crystal & case & functional & remark & Bader charge of the attacked S [e] & Bader charge of the leaving S [e] & Bader charge of the molecule's Br [e] & Bader charge of the transferred H [e] \\
\hline
amorphous GeS2 & reaction S-S + HBr → S-Br + H-S of one molecule with one S-S bond, at one 2.06 Å bond picked as typical, with the attacked S bonded to 2 S, and the leaving S to 1 S and 1 Ge at an angle of 96° to the bond, in the product & r2SCAN+rVV10 & a learned potential made the glass & 0.06 & -0.35 & -0.12 & 0.04 \\